We ran r2SCAN+rVV10 on cubic perovskite BaNbO3 and found that its formation energy from the elements is -3.19 eV/atom. When CrMg2S8Sc3 in R-3m is calculated with r²SCAN, the formation energy from the elements is -1.84 eV/atom.